1. Al in Fm-3m, randomly placed F atoms on Al sites, 12.0 per 100 lattice sites: PBEsol (remark: the lattice partly rebuilt itself on relaxing) typical spacing from one fluorine atom to the closest other fluorine atom 2.50 Å, typical nearest-neighbor distance from F to Al 1.86 Å, typical spacing from one aluminum atom to the closest other aluminum atom 2.75 Å